DFT results

At the r2SCAN+rVV10 level, SrAlGe [P-6m2] shows a density of states within about 0.2 eV of the Fermi energy of 0.371 states/eV per atom, a ⟨vF⟩ of 6.310 10⁵ m/s, a direction-averaged Drude plasma frequency of 4.104 eV, an ab-plane unscreened plasma frequency of 4.418 eV, a free-carrier plasma energy in the c direction of 3.388 eV and a directionally averaged resistivity–mean free path product of 19.65 10⁻¹⁶ Ω m².
At the DFT (PBEsol) level, tetragonal SrPd₂P₂ [No. 139] shows a density of states within about 0.2 eV of the Fermi energy of 0.366 states/eV per atom, an isotropic shear modulus μ (Hill approximation) of 56.87 GPa, a Young's modulus (Voigt–Reuss–Hill average) of 147.1 GPa, an elastic modulus C11 of 187.8 GPa, an elastic modulus C12 of 66.13 GPa and an elastic modulus C13 of 90.86 GPa.